Calculated properties

Crystal; Case; Theory; Electron affinity [eV]
chromic chloride; 2D sheet; HSEsol; 4.33